When the etch step *HfBr + HBr(g) → *HfBr-Br + H (on 1 O), where Br is shared with Hf (HBr splitting its H-Br bond; once the site has reacted with 1 HBr) on clean m-HfO2(-111) (1.31 nm^2 surface supercell) is calculated with RPBE//r²SCAN+rVV10 (remark: not checked against measurements; the product isn't quite the equation's; the saddle may be that of another motion), the reverse barrier (from an intermediate) is 0.55 eV.